Computed values

- isolated neutral Li–S diatomic system, lowest-lying state found, measured from the free-atom dissociation limit: scalar-relativistic ωB97M-V (remark: not checked against measurements) interaction energy (0.25 Å apart) 805.7 eV, interaction energy (0.3 Å apart) 568.8 eV, interaction energy (0.35 Å apart) 408.7 eV, interaction energy (0.4 Å apart) 296.7 eV, interaction energy (0.45 Å apart) 217.5 eV, interaction energy (0.5 Å apart) 161.2 eV
- an isolated pair of neutral Ne and Ru atoms, lowest electronic state found, relative to the separate atoms: scalar-relativistic LDA (remark: not checked against measurements) interaction energy (1.1 Å apart) 42.17 eV, interaction energy (1.2 Å apart) 26.69 eV, interaction energy (1.3 Å apart) 16.87 eV, interaction energy (1.4 Å apart) 10.73 eV, interaction energy (1.5 Å apart) 6.727 eV, interaction energy (1.6 Å apart) 4.239 eV
- an isolated pair of neutral Na and V atoms, lowest electronic state found, relative to the separate atoms: scalar-relativistic MP2 (remark: not checked against measurements; less sure, as one determinant describes the pair poorly) interaction energy (1.8 Å apart) 2.487 eV, interaction energy (2 Å apart) 1.087 eV, interaction energy (2.2 Å apart) 0.270 eV, interaction energy (2.4 Å apart) -0.178 eV, interaction energy (2.6 Å apart) -0.405 eV
- isolated neutral Co–Tl diatomic system, lowest-lying state found, measured from the free-atom dissociation limit: scalar-relativistic PBE0 (remark: not checked against measurements; lacks spin-orbit coupling, which matters here) interaction energy (1 Å apart) 183.1 eV, interaction energy (1.1 Å apart) 118.6 eV, interaction energy (1.2 Å apart) 77.56 eV, interaction energy (1.3 Å apart) 50.48 eV, interaction energy (1.4 Å apart) 32.79 eV, interaction energy (1.5 Å apart) 21.28 eV
- isolated neutral Ne–Ni diatomic system, lowest-lying state found, measured from the free-atom dissociation limit: scalar-relativistic PBE0 (remark: not checked against measurements) interaction energy (1.6 Å apart) 2.211 eV, interaction energy (1.8 Å apart) 1.006 eV, interaction energy (2 Å apart) 0.489 eV, interaction energy (2.2 Å apart) 0.264 eV, interaction energy (2.4 Å apart) 0.145 eV, interaction energy (2.6 Å apart) 0.079 eV
- an isolated pair of neutral Be and Os atoms, lowest electronic state found, relative to the separate atoms: scalar-relativistic r2SCAN (remark: not checked against measurements) interaction energy (0.45 Å apart) 661.3 eV, interaction energy (0.5 Å apart) 481.7 eV, interaction energy (0.6 Å apart) 269.9 eV
- isolated neutral Fe–Nb diatomic system, lowest-lying state found, measured from the free-atom dissociation limit: scalar-relativistic LDA (remark: not checked against measurements) interaction energy (1.2 Å apart) 25.85 eV, interaction energy (1.3 Å apart) 11.40 eV, interaction energy (1.4 Å apart) 2.940 eV, interaction energy (1.5 Å apart) -1.754 eV, interaction energy (1.6 Å apart) -4.203 eV, interaction energy (1.8 Å apart) -5.567 eV
- an isolated pair of neutral H and Sc atoms, lowest electronic state found, relative to the separate atoms: scalar-relativistic LDA (remark: not checked against measurements) interaction energy (1.2 Å apart) 0.050 eV, interaction energy (1.3 Å apart) -1.147 eV, interaction energy (1.4 Å apart) -1.935 eV
- isolated neutral Ti–La diatomic system, lowest-lying state found, measured from the free-atom dissociation limit: scalar-relativistic r2SCAN (remark: not checked against measurements; r2SCAN's free Ti atom has a configuration that isn't the lowest in CCSD(T); r2SCAN's free La atom has a configuration that isn't the lowest in CCSD(T)) interaction energy (1 Å apart) 159.3 eV, interaction energy (1.1 Å apart) 101.8 eV, interaction energy (1.2 Å apart) 66.54 eV, interaction energy (1.3 Å apart) 43.16 eV, interaction energy (1.4 Å apart) 27.46 eV, interaction energy (1.5 Å apart) 17.02 eV
- S–S pair (neutral atoms, isolated), lowest-lying state found, measured from the free-atom dissociation limit: scalar-relativistic ωB97M-V (remark: not checked against measurements) interaction energy (1 Å apart) 69.88 eV, interaction energy (1.1 Å apart) 42.63 eV, interaction energy (1.2 Å apart) 24.25 eV, interaction energy (1.3 Å apart) 12.34 eV, interaction energy (1.4 Å apart) 4.851 eV, interaction energy (1.5 Å apart) 0.285 eV
- isolated neutral Cu–Cd diatomic system, lowest-lying state found, measured from the free-atom dissociation limit: scalar-relativistic LDA (remark: not checked against measurements) interaction energy (2.2 Å apart) -0.841 eV, interaction energy (2.4 Å apart) -1.058 eV
- an isolated pair of neutral Cu and W atoms, lowest electronic state found, relative to the separate atoms: scalar-relativistic LDA (remark: not checked against measurements) interaction energy (0.8 Å apart) 411.4 eV, interaction energy (0.9 Å apart) 240.5 eV
- an isolated pair of neutral Na and Xe atoms, lowest electronic state found, relative to the separate atoms: scalar-relativistic MP2 (remark: not checked against measurements) interaction energy (0.2 Å apart) 10464.0 eV, interaction energy (0.25 Å apart) 6456.3 eV, interaction energy (0.3 Å apart) 4298.8 eV, interaction energy (0.4 Å apart) 2131.8 eV, interaction energy (0.45 Å apart) 1544.1 eV, interaction energy (0.5 Å apart) 1146.5 eV
- isolated neutral P–Kr diatomic system, lowest-lying state found, measured from the free-atom dissociation limit: scalar-relativistic CCSD(T) (remark: not checked against measurements) interaction energy (1.1 Å apart) 78.43 eV, interaction energy (1.2 Å apart) 53.07 eV, interaction energy (1.3 Å apart) 35.77 eV, interaction energy (1.4 Å apart) 24.16 eV, interaction energy (1.5 Å apart) 16.45 eV, interaction energy (1.6 Å apart) 11.35 eV
- isolated neutral Be–Te diatomic system, lowest-lying state found, measured from the free-atom dissociation limit: scalar-relativistic CCSD(T) (remark: not checked against measurements) interaction energy (1.5 Å apart) 4.042 eV, interaction energy (1.6 Å apart) 1.527 eV, interaction energy (1.8 Å apart) -1.158 eV, interaction energy (2 Å apart) -1.993 eV
- isolated neutral Al–Sc diatomic system, lowest-lying state found, measured from the free-atom dissociation limit: scalar-relativistic CCSD(T) (remark: not checked against measurements) interaction energy (0.45 Å apart) 859.4 eV, interaction energy (0.5 Å apart) 634.2 eV, interaction energy (0.6 Å apart) 373.1 eV, interaction energy (0.7 Å apart) 240.2 eV, interaction energy (0.8 Å apart) 164.9 eV, interaction energy (0.9 Å apart) 113.8 eV
- isolated neutral V–Tl diatomic system, lowest-lying state found, measured from the free-atom dissociation limit: scalar-relativistic MP2 (remark: not checked against measurements; lacks spin-orbit coupling, which matters here) interaction energy (1.6 Å apart) 16.44 eV, interaction energy (1.8 Å apart) 6.880 eV, interaction energy (2 Å apart) 2.517 eV, interaction energy (2.2 Å apart) 0.526 eV, interaction energy (2.4 Å apart) -0.499 eV
- an isolated pair of neutral Ga and Hf atoms, lowest electronic state found, relative to the separate atoms: scalar-relativistic Hartree-Fock (remark: not checked against measurements) interaction energy (0.8 Å apart) 444.3 eV, interaction energy (0.9 Å apart) 269.2 eV
- isolated neutral Sr–Ru diatomic system, lowest-lying state found, measured from the free-atom dissociation limit: scalar-relativistic LDA (remark: not checked against measurements) interaction energy (0.3 Å apart) 10093.8 eV, interaction energy (0.35 Å apart) 6811.8 eV, interaction energy (0.45 Å apart) 3416.8 eV, interaction energy (0.5 Å apart) 2444.1 eV, interaction energy (0.6 Å apart) 1357.9 eV, interaction energy (0.7 Å apart) 812.7 eV
- isolated neutral Se–Bi diatomic system, lowest-lying state found, measured from the free-atom dissociation limit: scalar-relativistic LDA (remark: not checked against measurements) interaction energy (0.35 Å apart) 9658.1 eV, interaction energy (0.4 Å apart) 6676.3 eV, interaction energy (0.45 Å apart) 4709.5 eV, interaction energy (0.5 Å apart) 3358.2 eV, interaction energy (0.6 Å apart) 1811.1 eV, interaction energy (0.7 Å apart) 1054.7 eV
- isolated neutral B–Tc diatomic system, lowest-lying state found, measured from the free-atom dissociation limit: scalar-relativistic Hartree-Fock (remark: not checked against measurements) interaction energy (0.9 Å apart) 58.01 eV, interaction energy (1 Å apart) 34.44 eV, interaction energy (1.1 Å apart) 19.94 eV, interaction energy (1.2 Å apart) 11.20 eV, interaction energy (1.3 Å apart) 6.053 eV, interaction energy (1.4 Å apart) 3.079 eV
- isolated neutral Mg–Zr diatomic system, lowest-lying state found, measured from the free-atom dissociation limit: scalar-relativistic MP2 (remark: not checked against measurements) interaction energy (0.25 Å apart) 5613.1 eV, interaction energy (0.3 Å apart) 3655.5 eV, interaction energy (0.35 Å apart) 2501.8 eV, interaction energy (0.4 Å apart) 1790.1 eV, interaction energy (0.45 Å apart) 1322.9 eV, interaction energy (0.5 Å apart) 987.4 eV
- isolated neutral As–Hf diatomic system, lowest-lying state found, measured from the free-atom dissociation limit: scalar-relativistic r2SCAN (remark: not checked against measurements; lacks spin-orbit coupling, which matters here) interaction energy (1 Å apart) 182.7 eV, interaction energy (1.1 Å apart) 115.5 eV, interaction energy (1.2 Å apart) 73.65 eV, interaction energy (1.3 Å apart) 47.48 eV, interaction energy (1.4 Å apart) 30.37 eV, interaction energy (1.5 Å apart) 18.81 eV
- isolated neutral Mg–W diatomic system, lowest-lying state found, measured from the free-atom dissociation limit: scalar-relativistic LDA (remark: not checked against measurements; lacks spin-orbit coupling, which matters here) interaction energy (2.6 Å apart) -1.133 eV